Calculated properties

Sc2Ni2Zn (space group P4/mbm, tetragonal); r²SCAN; reflectance (450 nm): 55 %; reflectance (550 nm): 58 %; reflectance (633 nm): 63 %; reflectance (650 nm): 64 %